Computed values

Within r²SCAN+rVV10, cubic antiperovskite potassium auride oxide is found to have a K0 of 24 GPa. Within r2SCAN, Mg4In2Sn3 (P-1) is found to have a K0 of 48 GPa. Within r²SCAN+rVV10, CaLaAuTe3 (P2_1/m) is found to have a K0 of 39 GPa. Within r2SCAN, YMn4S8 (R-3m) is found to have a K0 of 50 GPa. Within r2SCAN, La4CuAl3O12 (Im-3m) is found to have a K0 of 206 GPa. Within r2SCAN, Ba2YHfO6 (Fm-3m) is found to have a K0 of 128 GPa. La5SnTe4 (I4/m) was studied in r²SCAN+rVV10, where its K0 equals 58 GPa. C4H10O6Zn (zinc acetate dihydrate) (C2/c) was studied in r²SCAN+rVV10, where its K0 equals 19 GPa.